formula; symmetry; system; method; formation energy from the elements [eV per atom]; experiment
PbSe; I213; -; DFT (PBE); -0.3; PbSe (Fm-3m): formation enthalpy = -102.93 kJ/mol
CoZr₄S₈; #6; -; r2SCAN meta-GGA; -1.6; -
Cu₂AlBS₄; #82; -; DFT (PBE); -0.6; -
Mn₂Sc₂O₇; #227; -; r2SCAN meta-GGA; -2.9; -
Cs₃TaTe₄; #114; -; DFT (PBE); -0.8; -
CoGeO3; C2/c; -; r2SCAN+U; -1.7; -
RbGd₂F₇; #12; -; DFT (PBE); -3.8; -
Ba₂LaVO₆; #36; spin-unpolarized; r2SCAN meta-GGA; -3.2; -
U₃P₃S; #11; -; r2SCAN meta-GGA; -1.3; -
Cs2FeCl6; I4/mmm; -; r2SCAN+rVV10; -1.6; -
ordered CuSe₀.₅S₁.₅; #11; -; r2SCAN+rVV10; -0.1; -
Ba₂LaNbO₆; #12; -; r2SCANh; -3.3; -